First-principles data

## orthorhombic NbFeIrNi (Pmmm, no. 47)
DFT (PBEsol) results
longest distance from Ni to its first shell of neighbours: 2.652 Å

## monoclinic NbW3Ni4Ge4 (Pm, no. 6), +0.75% biaxial strain in the (001) plane
r2SCAN meta-GGA results
longest distance from Ni to its first shell of neighbours: 2.388 Å
strain normal to the (001) plane: -0.795 %

## orthorhombic Sc2HfNiCu2Al3 (Amm2, no. 38), +1.2% biaxial strain in the (001) plane
r2SCAN meta-GGA results
longest distance from Ni to its first shell of neighbours: 2.806 Å
strain normal to the (001) plane: -1.012 %

## orthorhombic MnFeNi2 (Pmmm, no. 47)
DFT (PBEsol) results
remark: not the ground state
longest distance from Ni to its first shell of neighbours: 2.486 Å